{"formula": "BaO₅Ti₂", "sg": "C2/m", "case": "(001) plane strained biaxially by +3%", "xc": "DFT (r2SCAN)", "hole mass (harmonic mean over directions) [m_e]": 2.686}
{"formula": "O₆PbSrTi₂", "sg": "P4/mmm", "xc": "mBJ", "hole mass (harmonic mean over directions) [m_e]": 0.586}
{"formula": "Hf8O13", "sg": "R-3", "xc": "vdW-DF2", "remark": "doubtful", "hole mass (harmonic mean over directions) [m_e]": 0.735}
{"formula": "Ge₂HfO₈Si", "sg": "Cmmm", "case": "uniaxially strained by +3.6% along [010], zero transverse strain", "xc": "DFT-PBE", "hole mass (harmonic mean over directions) [m_e]": 1.941}
{"formula": "YAlO3", "sg": "R32", "xc": "vdW-DF-cx", "remark": "doubtful", "hole mass (harmonic mean over directions) [m_e]": 1.742}
{"formula": "LuO₃Y", "sg": "P3m1", "xc": "DFT-PBEsol", "hole mass (harmonic mean over directions) [m_e]": 0.800, "shear modulus (Hill average) [GPa]": 50.08, "Young's modulus (Hill average) [GPa]": 136.0, "elastic constant C11 [GPa]": 272.3, "elastic constant C12 [GPa]": 159.7}
{"formula": "Li₂NbO₆Ta", "sg": "R3", "case": "(0001) plane strained biaxially by +0.8%", "xc": "DFT-PBEsol", "hole mass (harmonic mean over directions) [m_e]": 2.150, "energy relative to the unstrained cell [meV/atom]": 0.808, "mean in-plane stress, positive in tension [GPa]": 1.773}
{"formula": "MgZn3S3Se", "sg": "R3m", "xc": "PBE+D3(BJ)", "hole mass (harmonic mean over directions) [m_e]": 0.387}